Calculated properties

Pd1 Pt3 Sn4 Ti4 [P-43m, no. 215], +6.75% shear, axes [110] and [001] by BLYP → direction-averaged hole mass m_h (harmonic mean) 0.803 m_e
Cu2 Ga1 In1 O4 [P2/m, no. 10], uniaxially strained by -3% along [100], zero transverse strain by r2SCAN meta-GGA (remark: doubtful) → direction-averaged hole mass m_h (harmonic mean) 1.051 m_e
Cd1 Mg1 Te4 Zn2 [Pm, no. 6], under biaxial strain of -2.25% in the (001) plane by PBE+D3 → direction-averaged hole mass m_h (harmonic mean) 0.246 m_e
Pt1 Sn1 Th1 [F-43m, no. 216] by AM05 (remark: doubtful) → direction-averaged hole mass m_h (harmonic mean) 0.325 m_e
BiCl3, sheet, -1.6% uniaxial strain in its plane, at right angles to a shortest lattice vector by DFT-LDA (remark: doubtful) → direction-averaged hole mass m_h (harmonic mean) 2.931 m_e
Bi1 Li1 O2 [R-3m, no. 166] by DFT-LDA → direction-averaged hole mass m_h (harmonic mean) 1.189 m_e
Cd1 Se2 Te2 Zn3 [Pm, no. 6], under biaxial strain of +2.4% in the (001) plane by r2SCAN meta-GGA (remark: doubtful) → direction-averaged hole mass m_h (harmonic mean) 0.480 m_e
Ge1 O8 Si2 Sn1 [Cmmm, no. 65] by GGA-PBEsol → direction-averaged hole mass m_h (harmonic mean) 1.350 m_e
Ge1 Li4 O6 Si1 [Cm, no. 8], uniaxial [001] strain of +2.4% by GLLB-SC (remark: doubtful: the differences between the cells may be largely numerical noise or rounding) → direction-averaged hole mass m_h (harmonic mean) 3.676 m_e
Ge4 Hf1 N8 Si1 [C2/m, no. 12] by GLLB-SC → direction-averaged hole mass m_h (harmonic mean) 0.531 m_e
huntite-type LaFe3B4O12, under biaxial strain of +1.5% in the (0001) plane by r2SCAN meta-GGA (remark: not the ground state; doubtful: two programs disagree under PBEsol) → direction-averaged hole mass m_h (harmonic mean) 2.501 m_e
Cd4PTe2Br [Pmm2], +2.4% uniaxial strain along [100], other dimensions held by PW91 → direction-averaged hole mass m_h (harmonic mean) 0.344 m_e, E_strained − E_unstrained 3.513 meV per atom, stress along the uniaxial loading direction (positive for tension) 1.361 GPa
Cs1 Ga1 Te2 [C2/c, no. 15], under biaxial strain of -3% in the (010) plane by PBE+D3(BJ) (remark: doubtful) → direction-averaged hole mass m_h (harmonic mean) 0.865 m_e
yttrium niobate [Pmn21, no. 31] by GGA-PBEsol (remark: doubtful) → direction-averaged hole mass m_h (harmonic mean) 3.194 m_e
GeSiO4 [I-4], +2.4% biaxial strain in the (110) plane by GGA-PBE (remark: doubtful) → direction-averaged hole mass m_h (harmonic mean) 4.325 m_e
Ge2 O6 Ti1 Zr1 [I4mm, no. 107] by GGA-PBEsol → direction-averaged hole mass m_h (harmonic mean) 0.639 m_e